Computed values

Sn$_6$TiZn (No. 143) by r²SCAN -> ρ 5.76 g/cm³, E$_{compound}$ − E$_{competing}$ phases 63 meV atom⁻¹, E$_{coh}$ per atom 3.26 eV per atom, total density of states (TDOS) at E$_F$ 0.14 per eV per atom
F$_9$K$_2$Mn$_3$ (No. 65) by r²SCAN+U -> ρ 3.37 g/cm³, E$_{compound}$ − E$_{competing}$ phases 5 meV atom⁻¹, total density of states (TDOS) at E$_F$ 0.15 per eV per atom
Nd$_2$O$_{10}$Tb$_4$ (No. 10) by r²SCAN -> ρ 7.97 g/cm³, E$_{compound}$ − E$_{competing}$ phases 43 meV atom⁻¹
Pt4Au5P (Cmcm) by r²SCAN -> ρ 18.19 g/cm³, E$_{compound}$ − E$_{competing}$ phases 16 meV atom⁻¹, E$_{coh}$ per atom 4.46 eV per atom, total density of states (TDOS) at E$_F$ 0.34 per eV per atom
AuGaSiO5 (Pnnm) by r²SCAN -> ρ 5.91 g/cm³, E$_{compound}$ − E$_{competing}$ phases 133 meV atom⁻¹, E$_{coh}$ per atom 4.84 eV per atom
TiCrMnC (P4/nmm) by GGA-PBEsol -> ρ 6.46 g/cm³, E$_{compound}$ − E$_{competing}$ phases 70 meV atom⁻¹, total density of states (TDOS) at E$_F$ 0.56 per eV per atom
F$_6$Na$_2$Ru (No. 136) by r²SCAN -> ρ 3.49 g/cm³, E$_{compound}$ − E$_{competing}$ phases -59 meV atom⁻¹, E$_{coh}$ per atom 4.05 eV per atom
O$_4$SeTe (No. 9) by r²SCAN+rVV10 -> ρ 4.96 g/cm³, E$_{compound}$ − E$_{competing}$ phases -5 meV atom⁻¹, E$_{coh}$ per atom 3.72 eV per atom; vs experiment: density 4.927 g/cm³ (X-ray diffraction)